Calculations on Cd5PbS6 (Cm) with PBE (remark: doubtful) yield an orientationally averaged effective hole mass (harmonic average) of 1.501 m₀.